r2SCAN meta-GGA run on Co (Fm-3m), Mn on Co's site, 108-site supercell finished: Mn Bader charge = 0.49 e, nearest Mn–Co separation = 2.53 angstrom, offset Δr(Mn) from the lattice site = 0.00 angstrom, coordination number of Mn = 12, defect relaxation volume = 2.7 Å3, one-third of the trace of the elastic dipole tensor = 3.6 eV
r2SCAN+rVV10 run on one Mn atom on free-standing graphene with a six-atom hole (one ring) whose 6 rim atoms are replaced by O, where it lands finished: net Bader charge of Mn = 1.25 e, Hirshfeld spin moment of Mn = 4.60 μB, net magnetic moment (spin) = 5 μB, minimum Mn–O separation = 1.93 angstrom, minimum Mn–C separation = 2.03 angstrom
r2SCAN meta-GGA run on ruthenium monoaluminide (Pm-3m), Mn_Al at the (112) APB, 1/2[11-1] translation, with the structure then moved off ideal parallel to the fault plane finished: Bader charge of Mn at the site nearest the fault plane = 0.40 e, distance between manganese and its closest atom, for Mn on the site nearest the fault plane = 2.531 angstrom, Bader charge of Mn far from the fault = 0.73 e, distance between Mn and its closest neighboring atom, far from the fault = 2.571 angstrom, relaxation volume at a bulk-like site far from the fault plane = -0.2 Å3
r2SCAN meta-GGA run on nickel monoaluminide (Pm-3m), Mn_Ni finished: Mn Bader charge = -0.75 e, magnetic moment on the Mn atom = 3.21 μB, defect relaxation volume = 4.9 Å3, nearest Mn–Al separation = 2.55 angstrom, nearest Mn–Ni separation = 2.82 angstrom